Simulation summary

adsorbate-free Mo(110), surface Mo atom (bonded to H and 10 Mo; level with the adsorbate-free surface's top heavy atom; one of 4 alike) beside the adsorbed product of the step H2 → H* + H* (H2 dissociates at a bond to H), coverage 0.89 per nm²
functional: r²SCAN on r²SCAN+rVV10 geometries
remark: the product may have lower forms
Bader effective charge of molybdenum in the ground state: 0.08 e
Mo Bader charge (core-hole state, incl. hole charge): -0.35 e